First-principles data

At the HSE06 level, KCoO2 in P4/nmm shows a theoretical min. direct gap of 3.25 eV.